Calculated properties

We ran revPBE+D3(BJ) on zinc tin nitride (P3m1, trigonal) and found that its average volume per atom is 13.8 Å³/atom.
When Pb6SiO8 (P63mc, hexagonal) (lattice fixed to that of Sn6SiO8) is calculated with r2SCAN, the calculated band-gap energy is 2.37 eV.
We ran PBE on ordered Mg0.2Hg0.8O (R3m, rhombohedral) and found that its D_calc is 8.860 g/cm3, its average nearest-neighbor distance is 2.151 angstrom, its cell parameter a is 3.554 angstrom, its unit cell dimension c is 46.60 angstrom and its ⟨d_NN⟩ (Hg site, 4-fold coordination) is 2.282 angstrom.
When ordered TiS1.5Se0.5 (P3m1, trigonal) is calculated with PBE+D3(BJ), the D_calc is 4.019 g/cm3, the average nearest-neighbor distance is 2.429 angstrom, the cell parameter a is 3.387 angstrom, the unit cell dimension c is 11.27 angstrom and the ⟨d_NN⟩ (Ti site, 6-fold coordination) is 2.443 angstrom.
We ran PET-OMat-S (machine-learned potential) on Zr2AgNi (P4/mmm) and found that its Voigt–Reuss–Hill shear modulus is 22.15 GPa, its isotropic Young's modulus in the Voigt–Reuss–Hill (VRH) scheme is 62.26 GPa, its elastic stiffness coefficient c11 is 117.7 GPa, its elastic stiffness coefficient c12 is 106.5 GPa, its elastic stiffness coefficient c13 is 98.20 GPa and its elastic stiffness coefficient c33 is 155.4 GPa.
We ran PBEsol on Ba2La2MnO6 (I4/mmm, tetragonal) and found that its cell parameter a is 3.779 angstrom, its unit cell dimension c is 25.30 angstrom, its D_calc is 6.464 g/cm3, its average nearest-neighbor distance is 2.262 angstrom, its minimum distance from Mn to its nearest neighbors is 1.890 angstrom and its first-shell Mn bond distance (max.) is 1.890 angstrom.
We ran r2SCAN on iron(III) oxide (R-3c, rhombohedral) (-3% (0001) biaxial strain, out-of-plane dimension fixed) and found that its magnetic moment is 0.40 Bohr magnetons per atom. In the lab, unstrained Fe2O3 (α (hematite), R-3c) shows a saturation moment per atom of 0.002 μB (in a saturating field, along perpendicular to [111], weak ferromagnetic moment of canted antiferromagnet).
We ran PBE on InAl2 (I4/mmm) (at 8 GPa) and found that its electronic DOS in a window of about ±0.2 eV centered on the Fermi energy is 0.407 states/eV per atom.
When Fe10Si6C (P-31m, trigonal) is calculated with PBE, the largest atomic spin magnetic moment is 1.560 μ_B.
When YSc2N3 (P4/mmm, tetragonal) is calculated with r2SCAN, the average volume per atom is 12.6 Å³/atom.
We ran MEAM (force field) on Co15Al4 (P4/mmm, tetragonal) ((001) plane strained biaxially by -3%) and found that its average volume per atom is 11.7 Å³/atom.
When PtNiSi (F-43m, cubic) (under 15 GPa) is calculated with PBE, the cell parameter a is 5.482 angstrom, the D_calc is 11.37 g/cm3, the average nearest-neighbor distance is 2.374 angstrom, the minimum distance from Si to its nearest neighbors is 2.374 angstrom, the first-shell Si bond distance (max.) is 2.374 angstrom and the volumetric change is -7.037 %.
We ran GW (G0W0 from LDA) on wurtzite AlP (P63mc) (at 0.5 GPa) and found that its calculated band-gap energy is 2.78 eV. Experimentally, AlP (phase not stated) at ambient pressure has a band gap of 2.45 eV (approximate).
We ran HSE06@PBE on Hf2ZrS6 (P-3m1, trigonal) ((0001) plane strained biaxially by -0.75%) and found that its calculated band-gap energy is 1.63 eV.
When Cd5HgSe6 (Cm, monoclinic) (-2.4% [100] uniaxial strain) is calculated with PBEsol, the average volume per atom is 28.2 Å³/atom.
When NiFeOS (R3m) is calculated with PET-OMat-S (machine-learned potential) (remark: doubtful: it relaxed to a cell whose proportions differ from the given one's by over 8%; without LO-TO splitting), the highest phonon wavenumber at q = 0 (without LO–TO splitting) is 376 cm-1.
We ran PBEsol on L11 NiCu ((0001) plane strained biaxially by -1%) and found that its out-of-plane strain normal to (0001) is 0.649 %.
When a two-dimensional structure of CdSeMoO6 (biaxial in-plane strain ε = +0.5%) is calculated with r2SCAN, the strain energy is 0.106 meV atom⁻¹ and the mean in-plane stress (σ_xx + σ_yy)/2 (negative in compression) is 0.654 N/m.
When Pt6ZnSi (P4/mmm) is calculated with PBE, the average volume per atom is 15.0 Å³/atom.
We ran PBE+D3(BJ) on NaLi2F3 (Immm, orthorhombic) and found that its average electron effective mass is 0.72 m0.
When HfZr2SiO8 (I-42m, tetragonal) (lattice fixed to that of HfZr2TiO8) is calculated with PBEsol, the calculated band-gap energy is 3.89 eV.
We ran PBE on ordered Mg0.25Cd0.75 (P-6m2, hexagonal) and found that its D_calc is 6.702 g/cm3, its average nearest-neighbor distance is 3.071 angstrom, its cell parameter a is 3.247 angstrom, its unit cell dimension c is 9.811 angstrom and its ⟨d_NN⟩ (Cd site, 12-fold coordination) is 3.173 angstrom.
When Ga2Al3BN6 (P3m1, trigonal) is calculated with revPBE, the average electron effective mass is 0.32 m0.
When K2Sr2Si2O7 (P-3, trigonal) is calculated with HSE06@PBE, the calculated smallest valence-to-conduction band gap at the same k-point is 4.782 eV.
We ran PBEsol on BeCd2HgSe4 (Pm) (remark: doubtful: it includes the strain energy of another functional's geometry) and found that its formation energy per atom is -0.47 eV per atom.
When cubic antiperovskite Fe3ZnC ((001) plane strained biaxially by -0.8%) is calculated with PBEsol, the average volume per atom is 10.2 Å³/atom.
We ran PBEsol on LiZnAuSn (F-43m, cubic) (lattice fixed to that of LiScAuSn) and found that its electronic DOS in a window of about ±0.2 eV centered on the Fermi energy is 0.263 states/eV per atom and its mean magnitude of the group velocity on the Fermi surface is 10.27 10⁵ m/s.
We ran PBE on SnSi2Ge3 (I-4m2, tetragonal) ((001) plane strained biaxially by +1%) and found that its average volume per atom is 24.7 Å³/atom.
When BaLaCu2O6 (P4/mmm, tetragonal) is calculated with PBE, the formation energy per atom is -1.65 eV per atom.
We ran MACE-MPA-0 (machine-learned potential) on TiMoCN (P3m1, trigonal) and found that its average volume per atom is 10.3 Å³/atom.
When La2PbHfO6 (R-3, rhombohedral) (under 6 GPa) is calculated with r2SCAN, the cell parameter a is 6.109 angstrom, the unit cell dimension c is 14.17 angstrom, the D_calc is 8.259 g/cm3, the average nearest-neighbor distance is 2.156 angstrom, the minimum distance from O to its nearest neighbors is 2.065 angstrom and the first-shell O bond distance (max.) is 2.065 angstrom.
We ran r2SCAN+rVV10 on In3Al3N5P (P3m1, trigonal) and found that its average volume per atom is 14.3 Å³/atom.